Calculated properties

Task: estimate the r2SCAN+rVV10 result for the (001) AlW surface in Fd-3m (10.9 Å thick film).
Answer: theoretical bandgap energy 0.00 eV

Task: estimate the DFT (r2SCAN) result for a S dopant on a N site in InHf$_2$N in R-3m (site fraction 1/7).
Answer: a-axis lattice constant 3.267 Å, c 22.38 Å, average bond length at the dopant site (6 nearest neighbors) 2.419 Å and relative change in mean atomic volume 2.835 %

Task: estimate the DFT (r2SCAN) result for the (11-20) ordered CrTa$_{0.5}$Nb$_{0.5}$C$_2$ surface in R-3m (7.7 Å thick film).
Answer: ⟨d$_{NN}$⟩ 2.075 Å, slab thickness d between the centres of the outermost atoms 6.199 Å and shortest interatomic contact 1.987 Å

Task: estimate the SevenNet-l3i5 (machine-learned potential) result for the (100) Al$_2$Zn$_2$Sm surface in I4/mmm (4.1 Å thick film) (remark: not the ground state).
Answer: surface energy per unit area 0.99 J/m²

Task: estimate the DFT (r2SCAN) result for a neutral La vacancy (13-fold site) in La9In3O2 in P-3m1 (28-atom cell).
Answer: average outward breathing displacement of the defect's nearest neighbours -0.004 Å and displacement d$_{max}$ of the most displaced host atom 0.371 Å

Q: What does DFT (r2SCAN) give for the (001) MnCu$_4$Se$_4$ surface in I-42m (16.7 Å thick film)?
A: The DOS within ~0.2 eV of E$_F$ is 0.477 states/eV per atom, the spin polarisation in the vicinity of the Fermi level is 59.82 % and the largest on-site spin moment is 3.857 μ_B.

Q: What does DFT-PBEsol give for a Se dopant on an O site (4-fold site) in MgSiO$_3$ perovskite (site fraction 1/24)?
A: The theoretical largest eigenvalue gap in the neighborhood of the Fermi level is 3.700 eV and the theoretical highest occupied to lowest unoccupied eigenvalue gap is 3.700 eV.
Experiment gives undoped MgSiO3 (enstatite, Pbca) a band gap of 8.8 eV (300 K, normal-incidence specular reflectance).

Q: What does DFT-PBEsol give for Al$_3$Rh$_2$Nb in P4/mmm?
A: The DOS within ~0.4 eV of E$_F$ is 0.380 states/eV per atom.